First-principles data

[DD-r2SCAN] β-Si3N4, C(N)–O(i) pair, lowest-energy configuration for each charge state (remark: the supercell may bias an open shell's anisotropy; not checked against measurements): strain derivative of the formation energy in charge state 0 under tensile biaxial strain in the (001) plane = -140 meV/%, strain derivative of the defect formation energy for uniaxial stress along [100] (tensile strain positive), charge state 0, minimum over defect orientations = -85 meV/%, rate of change of the formation energy with uniaxial-stress tensile strain along [100], q = 0, highest value over orientations = 6 meV/%
[optB88-vdW//rev-vdW-DF2] the reaction CH3C(CH3)CH3* → CH3CCH3* + CH3* on N/Ti-terminated TiN(100) (remark: the same calculation in rev-vdW-DF2 missed its lab check): barrier height from the adsorbed reactant to the transition state = 2.04 eV
[harmonic transition-state theory on RPBE//rev-vdW-DF2] the reaction BCl3* → BCl2* + Cl* on Cu(111) (remark: the reactant is unbound in this method, so this means little): lg(k_fwd/s⁻¹) at 200 °C = 10.7, lg(k_fwd/s⁻¹) at 300 °C = 11.1, lg(k_fwd/s⁻¹) at 400 °C = 11.4
[HSE06] baddeleyite-type HfO2, Ir(Hf), total magnetization (μB): 0 for q = -1, 1 for q = -2 (remark: a lower electronic state was found; one charge is never the lowest (negative U); such energies were too low in their lab check): vertical defect-to-conduction-band transition energy, initial charge -2 = 4.16 eV
[ωB97M-V//r2SCAN+rVV10] RuCpEt(CO)2 adsorbed on 4H-SiC(0001), with one OH on each top Si atom, not dissociated, surface concentration 1.02E14 cm-2 (remark: not checked against measurements; an idealized termination): adsorbate binding energy Eb (more negative = stronger binding) = -0.70 eV
[B2GP-PLYP-D3(BJ)//ωB97X-D3(BJ)] the gas-phase dissociative electron attachment e⁻ + SnHBr3 → SnBr3 + H⁻ (remark: not checked against measurements): minimum energy thermochemically required for the reaction at 0 K = 2.19 eV
[PBEsol + non-self-consistent spin-orbit coupling on rescaled r2SCAN geometries] Nb [Im-3m, no. 229], freestanding 1.16 nm thick membrane with (100) surface orientation, made, 7 monolayers, 300 K, transport along [001] (remark: not checked against measurements): ballistic Landauer conductance per unit width at μ − EF = -0.2 eV = 19.0 G₀/nm, ballistic Landauer conductance per unit width at μ − EF = -0.1 eV = 19.4 G₀/nm, ballistic Landauer conductance per unit width at μ − EF = +0.1 eV = 15.1 G₀/nm, ballistic Landauer conductance per unit width at μ − EF = +0.2 eV = 15.0 G₀/nm
[r2SCAN] La-substituted ZnO (P63mc, Zn-site dopant fraction 6.25%, dopant concentration 2.6×10²¹ cm⁻³), periodic charge-neutral doping, pristine r2SCAN lattice constants, SOC not included (remark: not checked against measurements): no. of mobile electrons per dopant atom = 1
[r2SCAN-D4//ωB97X-D3(BJ)] gas-phase electron-impact dissociative ionization e + MoClBr4 → MoClBr3⁺ + Br + 2e (remark: not checked against measurements): minimum energy thermochemically required for the reaction at 0 K = 9.73 eV
[HSE06] monoclinic Ga2O3, Ni(Ga), at the 4i position with 6 O nearest neighbours at 2.00 Å on average: nearest-neighbour Ni–O distance, charge state +1 = 1.87 Å, distance of the Ni atom from the lattice site, charge +1 = 0.08 Å, nearest-neighbour Ni–O distance, charge state 0 = 1.87 Å, distance of the Ni atom from the lattice site, charge 0 = 0.06 Å, nearest-neighbour Ni–O distance, charge state -1 = 2.01 Å, distance of the Ni atom from the lattice site, charge -1 = 0.04 Å
[r2SCAN-D4/SMD//B3LYP-D4] the aqueous cleavage of the Ge-Si bond of Ge(SiH3)F2-SiH3 (a cluster model of SiGe) by water, 3 further explicit waters, in pure water, direct path with no adduct (remark: this method missed its lab check; the change with temperature is unreliable; ωB97M-V's barriers for Ge and SiGe are far above those from measured etch rates): lg(k/s⁻¹) per bond from Eyring theory in pure H2O at 80 °C = -10.6, lg(k/s⁻¹) per bond from Eyring theory in pure H2O at 160 °C = -7.7
[optB88-vdW//rev-vdW-DF2] ALD surface step Ti(C2H5)Cl3* + H* → TiCl3* + C2H6* on the Al-terminated γ-TiAl(110) slab (remark: the same calculation in rev-vdW-DF2 missed its lab check; a much lower path may exist): barrier height from the separately adsorbed reactants = 1.31 eV
[r2SCAN+rVV10] one Cr atom on a perfect hexagonal SiO2 bilayer sheet without a substrate (remark: not checked against measurements): penetration barrier through the sheet from the landing site = 0.63 eV
[r2SCAN+rVV10//rev-vdW-DF2] reaction CH* → C* + H* on Mo/N-terminated β-Mo2N(001) (remark: the same calculation in rev-vdW-DF2 missed its lab check): barrier height from the adsorbed reactant to the transition state = 0.53 eV
[PBEsol + Landauer transport] Si at the (10-13)[1-210] symmetric tilt grain boundary in hcp Ru, substitutional solute on the Ru site, 2.25 atoms nm⁻² (remark: the same calculation in r2SCAN missed its lab check on pure metals' clean boundaries; may not be converged): solute-induced increase in specific grain boundary resistance = 0.147 fΩ m², area-normalized resistance = 0.467 fΩ m², ⟨R⟩, average electron reflection probability = 45.0 %, conductance per area from the Landauer formula = 0.9618 ×10¹⁵ S/m²
[r2SCAN+rVV10] a single Mo adatom at a close-packed step, with Cu in every second site of its edge, of Mo(110) (remark: the adatom is metastable, as it's lower once it enters or rearranges the surface; the slab's magnetism may be an artefact; the added element's arrangement is assumed): energy change on moving from the terrace to the foot of the step = -0.687 eV
[ωB97M-V/SMD//B3LYP-D4 with 12 explicit outer waters] [ZrF2(OH)2(H2O)2] (solvent: water), singlet with an octahedral ligand arrangement: net intrinsic atomic orbital charge of the outer-sphere water molecules = 0.24 e
[r2SCAN] boron-doped SiGe (F-43m) with a dopant concentration of 7.3×10²⁰ atoms/cm³ (3.12% of the silicon replaced), ordered alloy phase, periodic dopants in the neutral charge state, undoped r2SCAN lattice vectors, spin-orbit effects omitted (remark: not checked against measurements): EV − EF (undoped host with the same number of holes in jellium) = 0.295 eV
[PBEsol] perovskite-phase PrAlO3, relaxed to zero stress, R-3c symmetry, referred to the pseudocubic cell with a ≤ b ≤ c (remark: not checked against measurements): mean bridging-anion bond angle between neighbouring octahedra = 165.0 °, largest deviation of α, β or γ from 90° = 0.4 °
[HSE06 + Boltzmann transport with a constant mean free path] B4 V3 [Immm, no. 71], r2SCAN-relaxed structure, a < b < c (remark: the same calculation in r2SCAN missed its lab check): single-band carrier concentration at 295 K from the absolute value of the mean RH = 4.22 ×10²² cm⁻³, ratio of Hall mobility to mean free path (in nm) at 295 K = 1.50 cm2/V·s
[LC-ωPBE-D3(BJ)/SMD//B3LYP-D4 with no outer waters] aqueous equilibrium [B(OH)4]⁻ + C3H4O4 ⇌ [B(C3H2O4)(OH)2]⁻ + 2 H2O, ligand, in any protonation state: malonate (remark: not checked against measurements, and ωB97M-V/SMD's mean absolute error on binding constants is 8.1 log units): log K at 25 °C = 12.4
[rev-vdW-DF2] SiH2SiH2 adsorbed on Ru/Si-terminated CsCl-type RuSi(110) (remark: a bond is so stretched that an adsorbate may be little more than its pieces): Bader charge on the adsorbate (net) = 0.54 e, work function shift on adsorption at 1 adsorbate per 0.97 nm² = 0.12 eV, ω_max of the adsorbate (harmonic) = 2097 cm^-1
[PBEsol] C diffusion along the coincidence interface of Rh(111) with Al-terminated α-Al2O3(0001), coincidence-site match of 3:1 surface cells, θ = 30°, Al2O3 strain -2.2%, -2.2% (remark: the same calculation in r2SCAN missed its lab check; an idealized interface; the cell's two interfaces act on each other across the thin layer): energy of C in the substitutional position above its ground-state configuration there = 0.44 eV, relative stability of the C interstitial (energy above the lowest-energy C state there) = 0.00 eV
[r2SCAN+rVV10] trisilylamine adsorbed on hydroxylated anatase TiO2(001), with 4.7 terminal OH per nm², not dissociated, surface concentration 0.78E14 cm-2 (remark: not checked against measurements; the real surface's reconstruction is left out): adsorbate binding energy Eb (more negative = stronger binding) = -0.75 eV
[RPBE-D3//r2SCAN+rVV10] BEt3 adsorbed on hydroxylated α-Al2O3(0001), with 15.3 bridging OH per nm², not dissociated, surface concentration 0.73E14 cm-2 (remark: not checked against measurements): adsorbate binding energy Eb (more negative = stronger binding) = -0.78 eV
[r2SCAN+rVV10//rev-vdW-DF2] reaction Rh(acac)(CO)2* + O* → Rh(CH3C(O)CHC(CH2)O)(CO)2* + OH* on Rh(211), acac: acetylacetonate (remark: the same calculation in rev-vdW-DF2 missed its lab check; the slab's lower magnetic state isn't used): barrier height from the separately adsorbed reactants = 1.34 eV
[HSE06] an N dangling bond (backed by two Si) near the interface of Si3N4 on the polar faces of Al0.25Ga0.75N, 1.8 Å into the amorphous Si3N4 from interface 2, the N face, (000-1), of Al0.25Ga0.75N against Si3N4, total charge 0, reaction: among the atoms of N• + H2, a step that breaks N-H and N-H and forms N-Si, N-H and Si-H (remark: one path at one site in one model; the dangling bond's spin starts on another atom; the products have a lower arrangement; not checked against measurements): energy change of the reaction (products minus reactants) = 1.97 eV
[rev-vdW-DF2] CH3NH(a) → CH3N(a) + H(a) on the W(110) facet (remark: not checked against measurements): reaction energy at infinite separation of the adsorbed species = -1.10 eV
[r2SCAN + Boltzmann transport with electron-phonon scattering] ZrIn3 [I4/mmm] (remark: this method missed its lab check on Hall coefficients for a constant mean free path; so anisotropic that a polycrystal's value can lie far from the mean): ordinary Hall coefficient for B ∥ a and ωcτ ≪ 1 at 295 K (RH < 0 for electrons) = -4.52 ×10⁻¹⁰ m³/C, 295 K low-field ordinary Hall coefficient (B along c, electrons negative, holes positive) = -2.02 ×10⁻¹⁰ m³/C, direction-averaged initial slope dρ_H/dB of the ordinary Hall resistivity at 295 K (negative if electron-like) = -3.69 ×10⁻¹⁰ m³/C, phonon-limited Hall mobility at 295 K from direction-averaged transport coefficients = 23 cm2/V·s
[HSE06 on r2SCAN geometries] amorphous InGaZnO4 quenched at 3 K/ps, O atom (bonded to 1 Ga and 2 Zn at 1.83 to 1.98 Å), quenched structure 8, no defects (remark: such values missed their lab check; a learned potential made the glass): ¹⁷O quadrupolar coupling constant C_Q = 5.92 MHz
[DD-PBE0 on HSE06 geometries] diamond cubic Si [Fd-3m], interstitial N next to interstitial O, charge 0, spin 1/2, about Cs symmetry, nucleus: Si with 4 Si at 2.37 to 2.43 Å, 3.3 Å from the atom with the most spin (remark: this charge is never the stable one; the isotropic part lacks core polarization): A_iso(²⁹Si) = -56.2 MHz, ²⁹Si dipolar hyperfine coupling T (A∥ = a_iso + 2T) = 2.41 MHz
[ωB97M-V//ωB97X-D3(BJ)] the gas-phase dissociative ionization e⁻ + GaH2(SMe) → GaH2 + SMe⁺ + 2 e⁻ (remark: not checked against measurements): minimum energy thermochemically required for the reaction at 0 K = 12.71 eV